Calculated properties

rhombohedral Cd2Sr2SbAsF2 in R3m by derived from HSE06 and from an estimate of the branch point (r²SCAN+rVV10) → shifted BPE referenced to the top of the valence band -0.4 eV